Sc2AlBiO6 (R3), +2% biaxial strain in the (0001) plane | DFT-PBEsol | a: 5.492 angstrom | c: 13.47 angstrom | ρ$_{calc}$: 5.972 g/cc | mean distance to the closest neighbouring atom: 2.026 angstrom | shortest center-to-vertex distance in the Bi coordination polyhedron: 2.331 angstrom | distance from Bi to its farthest first-shell neighbor: 2.482 angstrom
La$_{2}$YScO$_{6}$ (Pm) | SevenNet-l3i5 (machine-learned potential) (remark: without LO-TO splitting) | highest Γ-point phonon frequency: 575 cm-1